Formula, System, Method, Remark, Result
"acetylacetone (enol) adsorbed on GaAs(110), with one OH on each top Ga and one H on each top As", "undissociated, 0.74 molecules/nm²", r²SCAN+rVV10, "not checked against measurements; the surface is metastable, as it has a lower form", "electronic adsorption energy ΔE_ads, exothermic negative -0.82 eV"
CH3C(CH2)CH3 on B-precovered Mo(110) (23.2 B/nm²), A = 1.12 nm², rev-vdW-DF2, this method missed its lab check on clean surfaces, adsorbate binding energy (negative = attractive) -1.57 eV; change in adsorption energy relative to the clean surface (positive = weaker binding) 0.03 eV